Calculated properties

Sn2GeZnSe4 (Pm) / HSE06 hybrid DFT (remark: doubtful: it includes the strain energy of another functional's geometry) / ΔH_f: -0.4 eV per atom
Sn4Au4CaSr (P4mm) / PET-OMat-S (machine-learned potential) / ΔH_f: -0.5 eV per atom
AgSnBi (P-43m) / HSE06 hybrid DFT (remark: doubtful: it includes the strain energy of another functional's geometry) / ΔH_f: 0.1 eV per atom
CoRu7Nb2 (P3m1) / PET-OMat-S (machine-learned potential) / ΔH_f: 0.1 eV per atom